AgCuF6 in P312, +2.4% shear strain between [11-20] and [1-100]
functional: r²SCAN+D4
highest spin magnetic moment among all atomic sites: 1.060 μB
ΔE vs. the undeformed cell: 0.618 meV atom⁻¹
shear stress component: 0.748 GPa

MgBeCu2F8 (magnesium beryllium copper fluoride) in P-1
functional: WC
highest spin magnetic moment among all atomic sites: 0.751 μB